First-principles data

| Formula | Case | Theory | Remark | gas insertion energy E_ins (w.r.t. the free gas, negative for binding) [eV] |
|---|---|---|---|---|
| amorphous SiO2 | one Ne atom, at one cell's lowest site, centred 2.95 Å from the nearest atom of the undisturbed glass, closest contact Ne to O 2.97 Å | PBE0-D3(BJ) on r2SCAN+rVV10 geometries | not checked against measurements; a learned potential made the glass | -0.08 |